{"formula": "Co(tmeda)Cl adsorbed on Si-terminated CoSi2(111)", "case": "tmeda: tetramethylethylenediamine", "xc": "rev-vdW-DF2", "remark": "some starts fell apart, so it may be short-lived", "Co-N bond length of the adsorbed species [angstrom]": 2.19, "Co-Cl bond length of the adsorbed species [angstrom]": 2.46}